Calculated properties

formula; symmetry; case; method; remark; result
trigonal BaMgAsH; P3m1; -; GLLB-SC; -; calculated band gap Eg 3.5 eV
CoAl12; Im-3; (001) surface, 3.7 Å film; DFT-PBEsol; -; workfunction 4.1 eV
Re3P4; P-1; neutral P vacancy (next to 5 Re), 35-atom cell, Re-rich; r²SCAN+SOC; doubtful: it includes the strain energy of another functional's geometry; formation energy 2.2 eV
EuHgPb; P63mc; (10-10) surface, 4.3 Å film; DFT-HSE06; doubtful; workfunction 3.6 eV